First-principles data

We ran r²SCAN on Sc2TiO5 in Cmc21 and found that its m_h* along c is 0.76 m₀, its hole effective mass along [010] is 4.8 m₀ and its hole effective mass along the a axis is 5.4 m₀. We ran r²SCAN+U+rVV10 on CoTc₂O₈ in #164 and found that its m_h* (ab plane) is 3.9 m₀ and its m_h* along c is 7.6 m₀. We ran r²SCAN on K₂AgAuH₆ in #139 and found that its m_h* (ab plane) is 0.24 m₀ and its m_h* along c is 0.69 m₀. When ZnInBrCl2 in P21/m is calculated with r²SCAN+rVV10, the effective hole mass along a direction tilted 3° from the c axis is 0.79 m₀, the hole effective mass along [010] is 2.5 m₀ and the effective hole mass along a direction tilted 3° from the normal to the b–c plane is 3.0 m₀. We ran r²SCAN+rVV10 on C₂₀H₂₆FNO₂ in #1 and found that its m_h* (19° from c*) is 32 m₀. We ran r²SCAN on Ca₂EuSbO₆ in #7 and found that its hole effective mass along [010] is 8.3 m₀, its hole effective mass at 13 degrees from the crystallographic a direction is 12 m₀ and its m_h* (13° from c*) is 20 m₀. We ran r²SCAN on Sr2AgMoO6 in P21/c and found that its hole effective mass along the a axis is 1.5 m₀, its hole effective mass along [010] is 1.7 m₀ and its hole effective mass perpendicular to the ab plane is 5.5 m₀. We ran r²SCAN+U on heterosite FePO₄ and found that its hole effective mass along the a axis is 3.4 m₀ and its hole effective mass along [010] is 3.5 m₀.